Computed values

Formula & Theory & Remark & Result \\
\hline
F_Se + V_Se (same atomic plane) in a free-standing 2H-WSe₂ ML & HSE06 & the same atoms are lower as another defect; a lower bound, as the guest's own compounds aren't counted; not checked against measurements & neutral defect formation energy (W-rich, F from F₂ gas) 0.67 eV; neutral defect formation energy (Se-rich, F from F₂ gas) 2.62 eV \\
Mo-substitutional Mn in freestanding ML 2H-MoSe₂ & rev-vdW-DF2 & its spin or shape changed in this method; not checked against measurements & formation energy when neutral (from α-Mn and bcc Mo) 1.61 eV \\
titanium adatom defect on an unsupported 2H-MoS₂ monolayer with 4% in-plane biaxial tensile strain & r2SCAN+rVV10 & not checked against measurements & charge-neutral formation energy, hcp Ti reference 1.44 eV \\
2H-WS₂ (monolayer, free-standing), defect: adjacent V_W + V_S & r2SCAN+rVV10 & not checked against measurements & E^f[X⁰] with bcc W and α-S as reference states 7.84 eV; neutral-state formation energy at the W-rich chemical potential limit 6.57 eV; neutral-state formation energy at the S-rich chemical potential limit 5.29 eV \\